monoclinic CdMn$_{2}$Br$_{6}$ (space group C2/m), sheet, N = 2 layers / rev-vdW-DF2 / net spin moment 1.11 μ_B/atom
orthorhombic TaTiCo$_{5}$Ru (space group Pmm2) / r²SCAN / formation energy per atom -0.02 eV atom⁻¹
YHfP2, (11-20) film, about 8 Å thick (on the ordered crystal's own axes), with Lu for the outermost Y / PBEsol / average DOS within approximately ±0.2 eV of the Fermi level 0.431 states/eV per atom
monoclinic HfSn$_{3}$S$_{2}$Se$_{6}$ (space group Pm), arsenic on the sulfur site ($\mathrm{As_{S}}$) (next to 1 Hf and 2 Sn), substitution level 1/4 / r2SCAN+rVV10 / substitution energy 2.12 eV
monoclinic ordered Sn$_{0.5}$Ge$_{0.5}$Te (space group Cm), (010)-oriented surface, thickness t = 10.7 Å / HSE06 (remark: doubtful: it includes the strain energy of another functional's geometry) / surface energy per unit area 0.25 J/m^2
orthorhombic La$_{2}$Pd$_{4}$Ga$_{3}$Si (space group C222), zinc on the gallium site ($\mathrm{Zn_{Ga}}$) (4-fold site), substitution level 1/9 / HSE06 / substitution energy 0.38 eV
SrHfO3 (space group Cmcm) / PBEsol / formation energy per atom -3.27 eV atom⁻¹; vs experiment: SrHfO3 (Pnma): formation enthalpy -426.26 kcal/mol (298 K)
Zr4TiC4N (space group Imm2) / SCAN+rVV10 (remark: doubtful: it includes the strain energy of another functional's geometry) / mixing enthalpy with respect to Immm Ti$_{5}$C$_{4}$N and Immm Zr$_{5}$C$_{4}$N 41.57 meV/atom